{"formula": "Si", "sg": "P21/m", "case": "(010) surface, 7.7 Å film, hydrogen-capped", "xc": "DFT-HSE06", "calculated band gap Eg [eV]": 2.68, "experiment": "bulk Si (Fd-3m): band gap = 1.1 eV (bulk)"}
{"formula": "tetragonal RuW4Ta5", "sg": "P4/mmm", "xc": "HSE12s", "calculated band gap Eg [eV]": 0.00}
{"formula": "tetragonal SnNi2La2", "sg": "P4/mbm", "xc": "MS0", "calculated band gap Eg [eV]": 0.00}
{"formula": "monoclinic LuYSi2", "sg": "Pm", "xc": "DFT-r2SCAN", "calculated band gap Eg [eV]": 0.00}
{"formula": "ZrTiSi4", "sg": "P-1", "case": "(010) surface, 15.1 Å film", "xc": "rev-vdW-DF2", "calculated band gap Eg [eV]": 0.00}
{"formula": "orthorhombic Pt5Ta", "sg": "Cmmm", "case": "(010) slab, 11.8 Å thick layer", "xc": "DFT-HSE06", "calculated band gap Eg [eV]": 0.00}
{"formula": "monoclinic ordered Sn0.5Ge0.5Se0.5Te0.5", "sg": "Pm", "xc": "LDA (VWN)", "calculated band gap Eg [eV]": 0.37}
{"formula": "orthorhombic RuMo5Nb6", "sg": "Immm", "case": "(001) slab, 13.5 Å thick layer", "xc": "rev-vdW-DF2", "calculated band gap Eg [eV]": 0.00}